Computed values

Q: What does r2SCAN+rVV10 give for orthorhombic (oIII, Pca2_1) ZrO₂ with 1.56% of its oxygen sites left vacant without charge compensation (no external stress, supercell composition Zr₃₂O₆₃) (remark: not checked against measurements)?
A: The calculated energy gap (counting any defect levels) is 1.7 eV.

Task: estimate the r2SCAN+rVV10 result for wurtzite GaP, 180° domain wall, (314̄0) wall plane (an IDB* broken by a kink at every 3.5 cells, which steps forward by shifting these kinks along, with both directions across the polar axis strained by -3%) (remark: not checked against measurements; small changes of the gap are unreliable).
Answer: calculated energy gap (of a single domain, on the supercell's k-mesh) 1.5 eV, calculated energy gap (with the walls, on the supercell's k-mesh) 1.5 eV, VBM energy measured from the VBM of a single domain -0.03 eV and conduction band edge energy referenced to the single-domain conduction band edge -0.03 eV

Q: What does HSE06 on r2SCAN+rVV10 geometries give for planar-constrained hexagonal h-AlN with 16.7% of the cations replaced by Lu (epitaxially strained to the (0001) plane of the wurtzite phase at 0% biaxial strain, single Al₄₀Lu₈N₄₈ SQS) (remark: this method missed its lab check)?
A: The calculated energy gap (counting any defect levels) is 3.4 eV.

Task: estimate the HSE06 on r2SCAN+rVV10 geometries result for antipolar orthorhombic (Pbca) ZrO2 with Ti on 6.25% of the cation sites (clamped to the polar phase's (001) plane at -2% biaxial strain, in its own lowest orientation, one quasi-random Zr30Ti2O64 cell) (remark: not checked against measurements).
Answer: calculated energy gap (counting any defect levels) 4.6 eV

Q: What does HSE06 give for P21/c ZrO₂ with 9.38% of the cations replaced by Sc and 9.38% by V (stress-free, Zr₂₆Sc₃V₃O₆₄ SQS supercell, one configuration) (remark: not checked against measurements)?
A: The calculated energy gap (counting any defect levels) is 3.7 eV.

Q: What does DD-PBE0 on r2SCAN+rVV10 geometries give for rutile-type TiO₂ with 4 Zr substituted for Ti per 8 formula units (stress-free monoclinic Cm structure, one SQS configuration) (remark: not checked against measurements; its symmetry isn't settled)?
A: The calculated energy gap is 3.8 eV.

Task: estimate the HSE06 on r2SCAN+rVV10 geometries result for polar orthorhombic (Pca21) ZrO2 with uncompensated vacancies on 1.56% of the O sites ((111) film at -2% biaxial strain, Zr32O63 cell) (remark: not checked against measurements).
Answer: calculated energy gap (counting any defect levels) 2.4 eV

Q: What does r2SCAN+rVV10 give for the polar Pca2₁ phase of HfO₂ with 3.12 cat.% Be and compensating vacancies on 1.56% of O sites ((001) film, in-plane biaxial strain -2%, a single quasi-random Hf₃₁BeO₆₃ configuration) (remark: not checked against measurements)?
A: The calculated energy gap (counting any defect levels) is 4.2 eV.

Q: What does HSE06 on r2SCAN+rVV10 geometries give for the polar Pca2₁ phase of ZrO₂ with 6.25 cat.% Sc and compensating vacancies on 1.56% of O sites (film orientation (111), biaxial strain -3%, one Zr₃₀Sc₂O₆₃ SQS, switching path: uniform, polar ↔ spacer layer swap)?
A: The calculated energy gap (at the transition state) is 5.1 eV.

Q: What does LDA give for the polar Pca2₁ phase of Hf₀.₅Zr₀.₅O₂ with 6.25 cat.% La and compensating vacancies on 1.56% of O sites (in-plane cell vectors of the polar phase's (111) plane scaled by 0% biaxial strain, own orientation of lowest energy, one special quasi-random Hf₁₅Zr₁₅La₂O₆₃ cell) (remark: not checked against measurements)?
A: The calculated energy gap (counting any defect levels) is 3.5 eV.

Task: estimate the HSE06 on r2SCAN+rVV10 geometries result for layered hexagonal AlN co-doped with 25 cat% Mg and 8.33 cat% Mo, held flat (stress-free, Al₃₂Mg₁₂Mo₄N₄₈ SQS supercell, one configuration) (remark: this method missed its lab check; a structure wasn't relaxed in its final electronic state; a structure has almost no gap, so the k-mesh may be too coarse).
Answer: calculated energy gap (counting any defect levels) 0.5 eV

Q: What does r2SCAN give for zinc blende Al0.67Sc0.33N with Lu on 12.5% of the cation sites (stress-free, one quasi-random Al26Sc16Lu6N48 cell) (remark: the same calculation in HSE06 missed its lab check)?
A: The calculated energy gap (counting any defect levels) is 3.0 eV.

Q: What does LDA give for Ga-doped antipolar orthorhombic Pbca Hf₀.₅Zr₀.₅O₂ with 6.25% Ga on the cation sites and 1.56% charge-compensating O vacancies on the O sites (in-plane cell vectors of the polar phase's (111) plane scaled by 0% biaxial strain, own orientation of lowest energy, one special quasi-random Hf₁₅Zr₁₅Ga₂O₆₃ cell) (remark: not checked against measurements)?
A: The calculated energy gap (counting any defect levels) is 3.6 eV.

Task: estimate the HSE06 result for vacancy-compensated Be-doped ZrO₂ (monoclinic, P21/c) with 3.12% Be on cation sites and 1.56% vacancies on O sites (stress-free, Zr₃₁BeO₆₃ SQS supercell, one configuration) (remark: not checked against measurements).
Answer: calculated energy gap (counting any defect levels) 5.2 eV

Q: What does r2SCAN give for polar Pca2₁ orthorhombic Hf₀.₅Zr₀.₅O₂ (stress-free, Hf₁₆Zr₁₆O₆₄ SQS supercell, one configuration)?
A: The calculated energy gap is 4.6 eV.

Q: What does HSE06 give for P21/c Hf₀.₅Zr₀.₅O₂ with 12.5% of the cations replaced by Ga and 12.5% by Ta (stress-free, Hf₁₂Zr₁₂Ga₄Ta₄O₆₄ SQS supercell, one configuration) (remark: not checked against measurements)?
A: The calculated energy gap (counting any defect levels) is 5.0 eV.

Task: estimate the HSE06 on r2SCAN+rVV10 geometries result for orthorhombic antipolar ZrO₂ (space group No. 61, Pbca) containing germanium on 12.5% of its cation sites (stress-free, Zr₂₈Ge₄O₆₄ SQS supercell, one configuration) (remark: not checked against measurements).
Answer: calculated energy gap (counting any defect levels) 5.0 eV

Task: estimate the HSE06 on r2SCAN+rVV10 geometries result for anatase TiO2 with 1 B for Ti and 1 F for O in 8 formula units (lowest arrangement found, stress-free, space group P1) (remark: not checked against measurements).
Answer: calculated energy gap 3.8 eV

Q: What does HSE06 on r2SCAN+rVV10 geometries give for La-substituted ZrO₂ in the monoclinic P21/c structure (12.5% of cation sites, filled layer by layer in adjacent planes normal to the polar phase's c axis) with charge-balancing vacancies on 3.12% of the O sublattice (no external stress, supercell composition Zr₂₈La₄O₆₂) (remark: not checked against measurements)?
A: The calculated energy gap (counting any defect levels) is 5.3 eV.

Q: What does r2SCAN+rVV10 give for Te-doped tetragonal HfO₂ (P42/nmc) with 6.25% of the cation sites substituted (stress-free, Hf₃₀Te₂O₆₄ SQS supercell, one configuration) (remark: not checked against measurements; the tetragonal cell is distorted, and is tetragonal only on average)?
A: The calculated energy gap (counting any defect levels) is 4.1 eV.

Task: estimate the HSE06 result for Zn and Zr co-doped wurtzite Al₀.₇₅Sc₀.₂₅N (2.08% and 2.08% of cation sites, respectively) (stress-free, Al₃₄Sc₁₂ZrZnN₄₈ SQS supercell, one configuration) (remark: this method missed its lab check).
Answer: calculated energy gap (counting any defect levels) 4.6 eV

Q: What does HSE06 on r2SCAN+rVV10 geometries give for the polar Pca2₁ phase of HfO₂ with 3.12 cat.% Ba and compensating vacancies on 1.56% of O sites ((001) film, in-plane biaxial strain +1%, a single quasi-random Hf₃₁BaO₆₃ configuration) (remark: not checked against measurements)?
A: The calculated energy gap (counting any defect levels) is 5.5 eV.

Q: What does HSE06 on r2SCAN+rVV10 geometries give for wurtzite AlN with B on 4.17% of the cation sites ((0001) film at +2% biaxial strain, one quasi-random Al46B2N48 cell) (remark: this method missed its lab check)?
A: The calculated energy gap (counting any defect levels) is 5.2 eV.

Task: estimate the r2SCAN result for tetragonal ZrO₂ (P42/nmc) whose cation sites are 3.12% La and 3.12% Ga and whose O sites are 1.56% vacant for charge compensation (stress-free, Zr₃₀LaGaO₆₃ SQS supercell, one configuration) (remark: not checked against measurements).
Answer: calculated energy gap (counting any defect levels) 4.4 eV